Simulation summary

gaseous GaMe2(NMe3), name: dimethyl(trimethylamine)gallium
functional: ωB97X-D3(BJ)
Ga-C distance (center to ligand): 2.007 Å
Ga-N distance: 2.200 Å
C-Ga-C angle: 116 degrees
C-Ga-N angle: 100 degrees

diamond-cubic Ge in Fd-3m, Cr on Ge's site, charge -1, 3 unpaired electrons
functional: GGA-PBEsol
remark: from a small supercell, whose images affect the defect strongly; the host's gap nearly or wholly closes in this functional
stretching force constant between Cr and Ge (the 3 nearest Ge): 7.3 eV/Å²
stretching force constant between Cr and Ge (the 4th nearest Ge): 7.9 eV/Å²

beta-Ga2O3 in C2/m, interstitial N, charge +3, atom: O with 1 N at 1.39 Å and 1 Ga at 1.96 Å, 1.4 Å from the defect
functional: HSE06 ΔSCF on r²SCAN geometries
remark: such values missed their lab check; metastable, as the same atoms form a lower defect
core-level O 1s binding-energy shift (relative to the same site in the perfect crystal): 3.70 eV
core-level O 1s binding-energy shift (relative to the mean over O's sites in the perfect crystal): 3.47 eV

gas-phase dissociative ionization e⁻ + Cu(acac)(PH3) → Cu(acac)⁺ + PH3 + 2 e⁻, acac: acetylacetonato
functional: PBE0-D3(BJ)//ωB97X-D3(BJ)
remark: not checked against measurements; the double hybrid and the other functionals disagree
thermochemical threshold energy at 0 K: 8.91 eV

bare W(100) surface, one impact of a neutral 8 eV He atom, incident along the normal, on a line that passes 1.19 Å from W at the top and 1.11 Å from W 1.5 Å below the top, slab at 0 K, at the moment of the greatest force on the projectile
functional: PBEsol on r²SCAN geometries
remark: not checked against measurements; one trajectory, not a mean
potential energy (relative to the slab at rest and the projectile far away): 3.69 eV

the reaction CH3NH2* → CH2NH2* + H* on Ni(111)
functional: RPBE//rev-vdW-DF2
activation barrier from the adsorbed reactant: 1.16 eV
energy of the transition state relative to the gas-phase reactant: 0.70 eV

the aqueous cleavage of the Sn-O bond of Sn(OH)3-OGa(OH)2(H2O) (a cluster model of an oxide of In, Ga, Zn or Sn, such as IGZO or ITO) by acid hydrolysis with H3O⁺, 3 further explicit waters, etchant at 1 mol/L, hydrolysis
functional: ωB97M-V/C-PCM//B3LYP-D4
remark: this method missed its lab check; the metal has fewer neighbors than in many solids, so may react far more easily than its film; the metal may hold too few waters; ωB97M-V's barriers on metals are below measured ones; forms with a further bridge, which can be much lower, were left out
Gibbs energy barrier at 25 °C (largest rise from the reactants or any minimum reached first): 43.7 kJ/mol
log10 of the Eyring rate per bond in s⁻¹ (25 °C, 1 mol/L of etchant): 5.1

hydroxylated m-ZrO₂(1̄11) with 4.5 bridging OH/nm², reaction O-H* + Hf(NMe2)4 → O-Hf(NMe2)3* + HNMe2 (Hf(NMe2)4 = tetrakis(dimethylamido)hafnium) at a full inhibitor layer of acetylacetone (enol) (bound by Hacac + OH* → C5H7O2* + H2O; 3.0 per nm²), lateral cell area: 1.33 nm²
functional: HSE06-D3(BJ)//r²SCAN+rVV10
remark: not checked against measurements
reaction energy (from the separated reactants to the adsorbed products): 2.15 eV

amorphous Si3N4 with 4.3 NH2 and 4.3 NH per nm², TiCl4 adsorbed on a full inhibitor layer of acetylacetone (enol) (bound by Hacac + NH2* → C5H7O2* + NH3; 3.4 per nm²), 1.16 nm² cell
functional: r²SCAN+rVV10
remark: one patch of a glass that a learned potential made; the slab has a lower form
shortest distance from the molecule's Ti to an inhibitor's O: 2.03 Å
height of the precursor's Ti above the undisturbed layer's top heavy atom: 1.3 Å
net Bader charge of the adsorbed molecule: -0.14 e

adlayer of Cp on Ni-terminated δ-Ni2Si(100) (axes b < a < c), simulation cell of 1.05 nm² in the surface plane
functional: optB88-vdW//rev-vdW-DF2
remark: not checked against measurements; at best metastable in rev-vdW-DF2; a forced packing, past saturation
mean formation energy per adsorbate (4.8 per nm², against CH4(g) and H2(g)): 5.75 eV

the reaction Ti(CH3CH(CH3)O)(NH2)* → Ti(CH3CH(CH3)O)(NH)* + H* on N/Ti-terminated TiN(100)
functional: RPBE//rev-vdW-DF2
remark: the barrier may be too low, as DFT didn't follow the whole path
activation barrier from the adsorbed reactant: 0.84 eV

amorphous InGaZnO₄, Zn atom (bonded to 6 O at 2.03 to 2.38 Å), sample 7, generated by quenching, no defect introduced
functional: LAK on r²SCAN geometries
remark: such values missed their lab check; a learned potential made the glass
quadrupole coupling C_Q of ⁶⁷Zn: 21.9 MHz

vacant O site with NH introduced, near the interface of amorphous Al₂O₃ on amorphous InGaZnO₄, in the amorphous InGaZnO₄, 0.7 Å away from interface 2
functional: HSE06 hybrid DFT
remark: one site in one model; a lower structure may be missing; not checked against measurements
binding energy (positive if bound) relative to a free NH radical (Fermi level at the CBM of amorphous InGaZnO4): 4.87 eV

GeAsSe in Pnna, nickel interstitial, μ_i = μ_i(pure element) for every species
functional: r²SCAN+rVV10 with HSE06 band edges
remark: a lower state may be missing; not checked against measurements
formation energy with Fermi level in mid gap: 0.82 eV
most stable charge with Fermi level in mid gap: 0.00 e

a free-standing (111) film of 5 cation layers cut from polar orthorhombic (Pca21) HfO2, polar axis c, with 4 × (O replaced by 2 F) on each face per 45 Å² cell
functional: r²SCAN+rVV10
remark: not checked against measurements; the k-mesh can miss a band edge
electron affinity (from the bulk band edge, polarization's positive face): 3.64 eV
electron affinity (from the bulk band edge, polarization's negative face): 5.02 eV

amorphous In-Ga-Zn oxide (In:Ga:Zn = 2:2:1), In atom (bonded to 6 O at 2.14 to 2.37 Å), defect-free, quenched sample 7
functional: r²SCAN with semicore states
remark: such values missed their lab check, which had only other elements; a learned potential made the glass
quadrupole coupling C_Q of ¹¹⁵In: -149 MHz